Simulation summary

Task: estimate the DFT-r2SCAN result for MnPd2 in P-3m1.
Answer: volume 14.9 Å³/atom

Task: estimate the DFT-r2SCAN result for YAg2ScO4 in P2/c.
Answer: density 5.68 g/cm³, energy above competing phases 16 meV/atom and cohesive energy 5.63 eV/atom

Task: estimate the DFT-r2SCAN result for Ni3PdO4 in Cmmm.
Answer: shear modulus 82 GPa and Young's modulus 217 GPa

Q: What does DFT-r2SCAN give for Nb5CuB3 in P4/mbm?
A: The volume is 13.0 Å³/atom.